Computed values

At the transition-state theory on r2SCAN-D4//PBE0-D3(BJ) level, the gas-phase reaction Rh(EtCp)(cod) + NH3 → Rh(NH2)(cod) + EtCpH (cod: 1,5-cyclooctadiene) (remark: not checked against measurements; the saddle lies below the separated products; the barrier from the reactants' complex may be much higher) shows a log10 of the pseudo-first-order rate constant in s⁻¹ at 100 Pa of co-reactant and 200 °C of -12.6, a log10 of the pseudo-first-order rate constant in s⁻¹ at 100 Pa of co-reactant and 300 °C of -9.4 and a log10 of the pseudo-first-order rate constant in s⁻¹ at 100 Pa of co-reactant and 400 °C of -7.6. At the transition-state theory on PBE0-D3(BJ) level, the gas-phase reaction SiMe3(OMe) + HF → SiMe3F + MeOH (remark: not checked against measurements; the barrier from the reactants' complex may be much higher) shows a log10 of the pseudo-first-order rate constant in s⁻¹ at 100 Pa of co-reactant and 200 °C of -5.4, a log10 of the pseudo-first-order rate constant in s⁻¹ at 100 Pa of co-reactant and 300 °C of -4.1 and a log10 of the pseudo-first-order rate constant in s⁻¹ at 100 Pa of co-reactant and 400 °C of -3.1. According to transition-state theory on PBE0-D3(BJ), the gas-phase reaction MoF4 + H2 → MoHF3 + HF (remark: not checked against measurements; oxidative addition wasn't searched) has a log10 of the pseudo-first-order rate constant in s⁻¹ at 100 Pa of co-reactant and 200 °C of -8.7, a log10 of the pseudo-first-order rate constant in s⁻¹ at 100 Pa of co-reactant and 300 °C of -6.4 and a log10 of the pseudo-first-order rate constant in s⁻¹ at 100 Pa of co-reactant and 400 °C of -4.7. At the transition-state theory on r2SCAN-D4//PBE0-D3(BJ) level, the gas-phase reaction SiHMe3 + H2O → SiHMe2(OH) + CH4 (remark: not checked against measurements; the barrier from the reactants' complex may be much higher) shows a log10 of the pseudo-first-order rate constant in s⁻¹ at 100 Pa of co-reactant and 200 °C of -16.9, a log10 of the pseudo-first-order rate constant in s⁻¹ at 100 Pa of co-reactant and 300 °C of -13.4 and a log10 of the pseudo-first-order rate constant in s⁻¹ at 100 Pa of co-reactant and 400 °C of -11.0. According to transition-state theory on ωB97M-V//PBE0-D3(BJ), the gas-phase reaction BiMe3 + NH3 → BiMe2(NH2) + CH4 (remark: not checked against measurements; the barrier from the reactants' complex may be much higher) has a log10 of the pseudo-first-order rate constant in s⁻¹ at 100 Pa of co-reactant and 200 °C of -16.7, a log10 of the pseudo-first-order rate constant in s⁻¹ at 100 Pa of co-reactant and 300 °C of -13.2 and a log10 of the pseudo-first-order rate constant in s⁻¹ at 100 Pa of co-reactant and 400 °C of -10.7. At the transition-state theory on ωB97M(2)//PBE0-D3(BJ) level, the gas-phase reaction Te(OEt)2 + H2O → Te(OH)(OEt) + EtOH (remark: not checked against measurements; the barrier from the reactants' complex may be much higher) shows a log10 of the pseudo-first-order rate constant in s⁻¹ at 100 Pa of co-reactant and 200 °C of -4.5, a log10 of the pseudo-first-order rate constant in s⁻¹ at 100 Pa of co-reactant and 300 °C of -3.3 and a log10 of the pseudo-first-order rate constant in s⁻¹ at 100 Pa of co-reactant and 400 °C of -2.4. At the transition-state theory on ωB97M(2)//PBE0-D3(BJ) level, the gas-phase reaction Sb(OtBu)3 + H2O → Sb(OH)(OtBu)2 + tBuOH (remark: not checked against measurements; the barrier from the reactants' complex may be much higher) shows a log10 of the pseudo-first-order rate constant in s⁻¹ at 100 Pa of co-reactant and 200 °C of -4.1, a log10 of the pseudo-first-order rate constant in s⁻¹ at 100 Pa of co-reactant and 300 °C of -3.1 and a log10 of the pseudo-first-order rate constant in s⁻¹ at 100 Pa of co-reactant and 400 °C of -2.4. According to transition-state theory on ωB97M-V//PBE0-D3(BJ), the gas-phase reaction SeCl2 + NH3 → SeCl(NH2) + HCl (remark: not checked against measurements; the barrier from the reactants' complex may be much higher) has a log10 of the pseudo-first-order rate constant in s⁻¹ at 100 Pa of co-reactant and 200 °C of 0.6, a log10 of the pseudo-first-order rate constant in s⁻¹ at 100 Pa of co-reactant and 300 °C of 0.9 and a log10 of the pseudo-first-order rate constant in s⁻¹ at 100 Pa of co-reactant and 400 °C of 1.2.